DFT results

| Crystal | Space group | Case | Theory | Result |
|---|---|---|---|---|
| cubic TiCu5 | F-43m | - | DFT (PBEsol) | logarithmically averaged phonon energy ħω_log 14.9 meV; London magnetic penetration depth of the defect-free crystal 75 nm; intrinsic coherence length ξ0 22 nm; superconducting gap variation over the Fermi surface 42 %; product λ⟨ω²⟩ of EPC constant and mean square phonon frequency 275 meV² |
| trigonal YCuTe2 | P3m1 | temperature: 600, carriers: electrons, doping: 19 | AMSET, without screening, in r2SCAN with spin-orbit coupling | AMSET-calculated electron mobility μe at 600 K 23 cm² V⁻¹ s⁻¹; AMSET-predicted Seebeck coefficient α at 600 K for 10¹⁹ cm⁻³ electron doping -472 μV K⁻¹; peak n-type thermoelectric power factor S²σ at 600 K from AMSET 40.2 μW/(cm K²) |
| cubic La2PtZn | Fm-3m | - | r2SCAN meta-GGA | mass density 8.83 g/cm3; E_compound − E_competing phases 103 meV per atom; cohesive energy Ec 4.46 eV per atom; electronic DOS g(EF) 0.72 per eV per atom |
| orthorhombic GdScO3 | - | - | hybrid HSE06, Reuss's bound at 300 K | KR (300 K, HSE06) 167.5 GPa |